r2SCAN+rVV10 predicts that an S atom (bonded to 3 Ir of the surface) of reacted COS (split into CO (on Ir) and S (on Ir)) on bare Ir(111) surface (θ = 0.98 nm⁻²) (remark: other products may be lower) has a closest S–Ir contact distance to the surface of 2.28 Å, a distance from S to the farthest surface Ir atom bonded to it of 2.30 Å and a perpendicular height above the outermost heavy atom of the adsorbate-free substrate of 1.7 Å.